Calculated properties

| Compound | Symmetry | Case | observed | Method | Result |
|---|---|---|---|---|---|
| beryllium polonide (BePo) | No. 186 | - | - | G0W0 with spin-orbit coupling | calculated bandgap 1.98 eV |
| BaLaNd2Au3 | Cmcm | - | - | DFT (r2SCAN) | calculated density 8.62 g cm⁻³; decomposition energy (negative if stable) 42 meV/atom; density of states at the Fermi level 0.91 per eV per atom |
| PrRhS₃ | No. 63 | - | - | DFT (r2SCAN) | calculated density 5.89 g cm⁻³; decomposition energy (negative if stable) 51 meV/atom |
| Hf3Ti9Sn6C8 | Pm | - | - | DFT (r2SCAN) | average volume per atom 14.8 Å^3/atom |
| Nb₄Fe₅Ni₂Si | No. 12 | (201) surface plane | - | DFT (r2SCAN) | WF 4.05 eV |
| Ni₂Cu₄Zn₅Ga₂ | No. 166 | - | - | DFT (r2SCAN) | magnetization M 0.00 μB/atom |
| Ni₅Ge | No. 67 | - | - | DFT (r2SCAN) | average volume per atom 10.9 Å^3/atom |
| Sr₄YBi₂AlO₁₂ | No. 14 | (101) surface plane | - | r²SCAN+rVV10 | electron affinity (semilocal DFT) 2.83 eV; semi-local DFT ionization potential (IP) 5.02 eV |
| Co₃SbTe₃Se₂ | No. 4 | - | - | DFT (r2SCAN) | average volume per atom 20.2 Å^3/atom |
| BaAcAgTe₃ | No. 62 | neutral vacancy on the Te sublattice (V_Te), Te-rich | - | r²SCAN+rVV10 | formation energy E_f 3.30 eV |
| cristobalite-type BPO4 | I-4 | - | density = 2.802 g/cm³ (high-cristobalite type, X-ray density) | hybrid DFT (HSE06) | calculated smallest direct band-gap energy Eg,dir 9.62 eV; calculated density 2.73 g cm⁻³; decomposition energy (negative if stable) -195 meV/atom |
| HgGa₂O₄ | No. 62 | - | - | DFT (r2SCAN) | average volume per atom 11.9 Å^3/atom |
| AsTe₃ | No. 166 | - | - | r²SCAN+rVV10 | magnetization M 0.00 μB/atom |
| cubic boron arsenide | No. 216 | start: r²SCAN | smallest direct gap = 4.12 eV (298 K, ellipsometry) | G0W0 from r²SCAN | minimum direct G0W0 band gap (r2SCAN starting point) 4.30 eV; direct QP gap minus fundamental QP gap (G_0W_0 from r2SCAN) 2.24 eV |
| V₂B₅ | No. 12 | (001) surface plane | - | DFT (r2SCAN) | WF 6.51 eV |
| silicon diselenide (SiSe₂) | No. 122 | - | SiSe2 (phase not stated): band gap = 2.4 eV | G0W0 with spin-orbit coupling | calculated bandgap 3.84 eV |